First-principles data

We ran r2SCAN+rVV10 on an S atom (bonded to 3 F, and to O of the surface) of intact adsorbed SF4 on hydroxylated monoclinic HfO<sub>2</sub>(-111) surface (2.3 terminal OH/nm², 2.3 bridging OH/nm²) (at a coverage of 0.76/nm²) (remark: partly dissociated, with a bond stretched by over 18%; at best metastable, as a reacted form is lower) and found that its minimum S–F bond length is 1.55 Å, its longest S–F bond length is 1.60 Å, its bond length between adsorbate S and surface O is 2.04 Å and its vertical offset Δz from the highest non-H atom of the pre-adsorption surface is 1.5 Å.